Task: estimate the DFT-r2SCAN result for rubidium palladium hydride (Rb₂PdH₆) [#225] (remark: doubtful).
Answer: harmonic mean of the directional hole effective masses 3.999 m_0

Task: estimate the DFT (LDA) result for IrWO5 [I4mm] (remark: doubtful: a missing or small moment may come from starting with too little spin, or none).
Answer: total magnetic moment per atom 0.00 μB/atom

Q: What does PET-MAD-S 1.6 (machine-learned potential) give for gold copper vanadium selenide (AuCu₂VSe₄) [#111]?
A: The V/N is 23.2 Å3/atom.

Task: estimate the DFT (LDA) result for the Nb-Ta-Co compound NbTaCo [#74] (remark: doubtful: it includes the strain energy of another functional's geometry).
Answer: formation enthalpy -0.05 eV per atom

Q: What does DFT (LDA) give for orthorhombic NiGe (uniaxial strain ∥ [001]: +2%)?
A: The average DOS within approximately ±0.2 eV of the Fermi level is 0.314 states/eV per atom, the energy relative to the unstrained structure is 1.725 meV per atom and the uniaxial normal stress (compression negative) is 2.142 GPa.

Q: What does vdW-DF-cx give for hafnium titanium niobium selenide (HfTiNbSe₆) [#146]?
A: The average DOS within approximately ±0.4 eV of the Fermi level is 0.463 states/eV per atom.

Task: estimate the DFT-HSE06 result for the Fe-Ni-Al compound Fe₂Ni₂Al [#166].
Answer: total magnetic moment per atom 1.52 μB/atom

Q: What does HSE12 give for scandium gallium aluminum nitride (ScGa₂Al₂N₅) [#160] (biaxially strained by +1% in the (0001) plane, cell otherwise fixed)?
A: The lowest zone-center optical phonon frequency (negative if imaginary) is 72.04 cm⁻¹.